First-principles data

Within RPBE ΔSCF on r2SCAN+rVV10 geometries, a surface Cu atom (bonded to 9 Cu, and to Mo of the adsorbate; 0.1 Å below the adsorbate-free surface's top heavy atom) beside the adsorbed product of the step MoOCl4 → MoOCl3* + Cl* on clean Cu(111) surface (1.14 nm⁻² coverage) (remark: its lab check passed, but had no case like this; may be in another magnetic state; the product may have lower forms) is found to have a core-level Cu 2p3/2 binding energy (from the Fermi level, calibrated to one measured line) of 932.97 eV and a core-level Cu 2p3/2 binding-energy shift (relative to the substrate's own line) of 0.16 eV.